Simulation summary

Crystal; Space group; Case; Theory; Remark; Result
unsupported 8-cation-layer ZrO2 (011) slab cleaved from the monoclinic P21/c phase; -; with 1 × (O replaced by 2 F) on each face per 38 Å² cell; PBEsol on r²SCAN+rVV10 geometries; not checked against measurements; "surface energy (mean of both faces, relative to the crystal and free HF and H2O at 0 K) 0.22 J/m2; energy relative to the bulk monoclinic (P21/c) phase and free HF and H2O at 0 K 64.9 meV per cation; energy change from the bare film (per O replaced by 2 F, taking up HF and giving off H2O, negative if favorable) -3.009 eV; magnitude of the difference between its faces' vacuum levels 0.00 eV"
surface reaction RuO(acac)(ads) → Ru(acac)(ads) + O(ads) on Ru(10-15); -; acac: acetylacetonate; rev-vdW-DF2; -; "Ru-O distance in the transition state (breaking bond) 3.16 Å; magnitude of the transition state's imaginary frequency (rigid slab) 145 cm-1; net Bader charge on the adsorbate in the transition state -1.27 e; zero-point correction to the forward barrier -0.02 eV"
TaN; P-62m, No. 189; point defect v_{Ta}^0, the lowest of the inequivalent Ta sites, removed Ta referred to the pure element; RPBE on rescaled r²SCAN geometries; not checked against measurements; defect formation energy 2.47 eV
3-layer MoS2 with AbA BcB AbA stacking; -; sites lettered from the bottom, anions in capitals, doped by two symmetric gates, carriers at 300 K, atoms held fixed; rev-vdW-DF2 with spin-orbit coupling; "not checked against measurements; rough if the carriers fill a light pocket"; "Fermi level minus the valence band maximum with 3×10¹³ holes per cm² -83 meV; Fermi level minus the valence band maximum with 1×10¹³ holes per cm² -16 meV; Fermi level minus the valence band maximum with 0.3×10¹³ holes per cm² 26 meV; Fermi level minus the conduction band minimum with 0.3×10¹³ electrons per cm² -60 meV; Fermi level minus the conduction band minimum with 1×10¹³ electrons per cm² -26 meV; Fermi level minus the conduction band minimum with 3×10¹³ electrons per cm² 8 meV"